Simulation summary

PBEsol predicts that the band of the rock of CH3 bonded to N (the 2nd highest in wavenumber of 3 such; 2 modes per cell) at the reacting site after the step Si-H* + HfCp(NMe2)3 → Si-Hf(C5H5)(NMe2)2* + HNMe2 on Si(100)-(2×1) with the dangling bond of each dimer atom saturated by H (cell area 1.2 nm²) (remark: not checked against measurements; the product may have lower forms; rough, from few k-points) has an absolute IR intensity A per cell (E ∥ surface, both directions summed) of 0.8 km/mol.

rev-vdW-DF2 predicts that the band of the Ge-H stretch of GeH bonded to three Ge (one mode per cell) at the reacting site before the step I* + H* → HI(g) (at facing atoms of two dimer rows (Ge-I and Ge-H)) on otherwise uncovered (001) face of germanium in its 2×1 reconstruction (cell area 2.6 nm²) (remark: not checked against measurements) has an absolute IR intensity A per cell (E-field perpendicular to the surface) of 14 km/mol.

PBEsol gives the band of the antisymmetric N-H stretch of weakly hydrogen-bonded NH2 bonded to Si (4 modes per cell) at the reacting site before the step N-MoF5* + NH3 → N-MoF4(NH2)* + HF (earlier: MoF6 binds at N-H and loses F as HF; one surface proton had also moved) on β-Si$_3$N$_4$(0001) surface terminated with 6.0 NH$_2$ and 6.0 NH per nm² (cell area 1.5 nm²) (remark: not checked against measurements; rough, from few k-points) an absolute IR intensity A per cell (E ∥ surface, both directions summed) of 420 km/mol.

PBEsol predicts that the band of the Hf-Cl stretch of Cl bonded to Hf (one mode per cell) at the reacting site after the step O-H* + O-HfCl3* → (O)2HfCl2* + HCl (earlier: HfCl4 binds at O-H and loses Cl as HCl) on hydroxyl-terminated monoclinic HfO$_2$($\bar{1}$11) with 2.3 terminal and 2.3 bridged OH per nm² (cell area 1.3 nm²) (remark: not checked against measurements; the product may have lower forms) has an absolute IR intensity A per cell (E-field perpendicular to the surface) of 12 km/mol.